adsorbed CH3CH2CHCH2 on the Si-terminated (011) facet of PtSi (axes chosen so that b < a < c)
functional: rev-vdW-DF2
shortest C–Si bond length between adsorbate and surface: 1.94 Å
max. C-C bond length (adsorbate): 1.57 Å

CN adsorbed on Co/Si-terminated CoSi2(110)
functional: rev-vdW-DF2
shortest C–Si bond length between adsorbate and surface: 1.87 Å
shortest C–Co bond length between adsorbate and surface: 2.00 Å
shortest N–Si bond length between adsorbate and surface: 1.89 Å
shortest N–Co bond length between adsorbate and surface: 2.14 Å
d_C–N of the adsorbed species: 1.23 Å

CH2CCHC(ads) on NiSi(111) with Ni/Si termination
functional: rev-vdW-DF2
shortest C–Si bond length between adsorbate and surface: 1.85 Å
shortest C–Ni bond length between adsorbate and surface: 2.09 Å
max. C-C bond length (adsorbate): 1.53 Å
longest intra-adsorbate C-H bond length: 1.10 Å

CH3CH2CHC on Si-terminated C54-TiSi2(111)
functional: rev-vdW-DF2
shortest C–Si bond length between adsorbate and surface: 1.85 Å
shortest C–Ti bond length between adsorbate and surface: 2.26 Å
max. C-C bond length (adsorbate): 1.53 Å

C2H5 adsorbed on Mo/Si-terminated tetragonal MoSi2(110)
functional: rev-vdW-DF2
shortest C–Si bond length between adsorbate and surface: 1.94 Å
longest intra-adsorbate C-H bond length: 1.13 Å
adsorbate C–C bond length: 1.53 Å

CH3C(C)C(C)CH3 adsorption on Ru/Si-terminated CsCl-type RuSi(110)
functional: rev-vdW-DF2
shortest C–Si bond length between adsorbate and surface: 1.82 Å
shortest C–Ru bond length between adsorbate and surface: 2.10 Å
max. C-C bond length (adsorbate): 1.51 Å

CH3CH2CH2C adsorbed on Sc/Si-terminated ScSi(010) (axes c < a < b)
functional: rev-vdW-DF2
remark: the program warned about an electronic state
shortest C–Si bond length between adsorbate and surface: 2.00 Å
shortest C–Sc bond length between adsorbate and surface: 2.22 Å
shortest H–Sc bond length between adsorbate and surface: 2.24 Å
max. C-C bond length (adsorbate): 1.54 Å
d_C–H of the adsorbed species: 1.15 Å

C2H5 adsorbed on Co/Si-terminated CoSi(100) precovered with 15.4 Si per nm², 1.17 nm² cell
functional: rev-vdW-DF2
remark: the surface itself rearranges; the layer rearranges into a higher form than its reference, and a lower one may exist
shortest C–Si bond length between adsorbate and surface: 1.90 Å
d_C–H of the adsorbed species: 1.10 Å
adsorbate C–C bond length: 1.53 Å

SiI2CH2CHCH2 on Si-terminated MnP-type RhSi(011), axes b < a < c
functional: rev-vdW-DF2
remark: some starts fell apart, so it may be short-lived
shortest C–Si bond length between adsorbate and surface: 1.96 Å
shortest Si–Rh bond length between adsorbate and surface: 2.32 Å
shortest I–Si bond length between adsorbate and surface: 2.71 Å
shortest I–Rh bond length between adsorbate and surface: 3.04 Å
max. C-C bond length (adsorbate): 1.57 Å
d_C–Si of the adsorbed species: 1.92 Å

adsorbed carbon atom on HfSi(210) with Si termination (unit cell with b < c < a)
functional: rev-vdW-DF2
remark: the surface itself rearranges
shortest C–Si bond length between adsorbate and surface: 1.83 Å
shortest C–Hf bond length between adsorbate and surface: 2.08 Å

CNH2 adsorbed on the Si-terminated Mo3Si(110) surface
functional: rev-vdW-DF2
shortest C–Si bond length between adsorbate and surface: 1.84 Å
shortest C–Mo bond length between adsorbate and surface: 2.12 Å
shortest N–Mo bond length between adsorbate and surface: 2.28 Å
d_C–N of the adsorbed species: 1.41 Å
longest intra-adsorbate N-H bond length: 1.03 Å

CCN adsorbed on the Si-terminated NiSi2(111) surface
functional: rev-vdW-DF2
shortest C–Si bond length between adsorbate and surface: 1.99 Å
shortest C–Ni bond length between adsorbate and surface: 2.11 Å
shortest N–Si bond length between adsorbate and surface: 1.84 Å
adsorbate C–C bond length: 1.35 Å
d_C–N of the adsorbed species: 1.23 Å

CH2CHCH on tetragonal WSi2(112) with Si termination
functional: rev-vdW-DF2
shortest C–Si bond length between adsorbate and surface: 1.84 Å
shortest C–W bond length between adsorbate and surface: 2.43 Å
d_C–H of the adsorbed species: 1.10 Å
max. C-C bond length (adsorbate): 1.50 Å

CH2C(CH)N adsorbed on the Si-terminated TaSi2(10-12) surface
functional: rev-vdW-DF2
shortest C–Si bond length between adsorbate and surface: 1.92 Å
shortest C–Ta bond length between adsorbate and surface: 2.33 Å
shortest N–Si bond length between adsorbate and surface: 1.76 Å
shortest N–Ta bond length between adsorbate and surface: 2.25 Å
d_C–H of the adsorbed species: 1.10 Å
max. C-C bond length (adsorbate): 1.50 Å

cyclo-[CCCHCHCH] on Si-terminated NbSi2(10-12)
functional: rev-vdW-DF2
remark: the surface itself rearranges
shortest C–Si bond length between adsorbate and surface: 1.87 Å
shortest C–Nb bond length between adsorbate and surface: 2.29 Å
max. C-C bond length (adsorbate): 1.48 Å
d_C–H of the adsorbed species: 1.09 Å

HCHO adsorbed on the Si-terminated Mo5Si3(110) surface
functional: rev-vdW-DF2
shortest C–Si bond length between adsorbate and surface: 1.94 Å
shortest O–Mo bond length between adsorbate and surface: 2.09 Å
d_C–H of the adsorbed species: 1.10 Å
d_C–O of the adsorbed species: 1.44 Å

CHOH adsorbed on Si-terminated ZrSi2(021) (axes c < a < b)
functional: rev-vdW-DF2
shortest C–Si bond length between adsorbate and surface: 1.82 Å
shortest C–Zr bond length between adsorbate and surface: 2.38 Å
shortest O–Zr bond length between adsorbate and surface: 2.42 Å
d_C–H of the adsorbed species: 1.09 Å
d_C–O of the adsorbed species: 1.41 Å
d_O–H of the adsorbed species: 0.99 Å